orthorhombic TaLiCs2O4 in #29 (gap: HSE06, wavelength: 470, thickness: 500) was studied in r²SCAN, where its computed Kane parameter Ep for the transition across the lowest direct bandgap equals 0.01 eV.

monoclinic Nb6TiTl12Na2O24 in #12 was studied in r²SCAN, where its computed Kane parameter Ep for the transition across the lowest direct bandgap equals 0.07 eV.

Within r2SCAN+U, monoclinic CrBiO3 (gap: HSE06, wavelength: 193, thickness: 500) is found to have a computed Kane parameter Ep for the transition across the lowest direct bandgap of 0.00 eV.

rock-salt MgSe was studied in r²SCAN, where its computed Kane parameter Ep for the transition across the lowest direct bandgap equals 16.83 eV.